First-principles data

Crystal; Space group; System; Theory; Remark; Result
Zr3Ta3C4; P-3m1, #164; pressure: 5 GPa; GGA-PBE; -; N(E) within ~0.2 eV of E_F 0.432 states/eV per atom
NaLiAl2O4; Pc, #7; +1% isotropic strain within the (100) plane; MACE-MPA-0 (machine-learned potential); -; volume 12.0 Å³/atom
ordered Hf0.5Ti0.5N; P4/mmm, #123; shear strain of +2.4% between the [100] and [001] directions; GGA-PBE; -; "N(E) within ~0.2 eV of E_F 0.418 states/eV per atom; average v_F 7.230 10⁵ m/s; strain energy per atom 2.628 meV per atom; shearing stress 3.240 GPa"
TiMoH; Cm, #8; -; PBE+D2; doubtful: it includes the strain energy of another functional's geometry; ΔE_f -0.18 eV/atom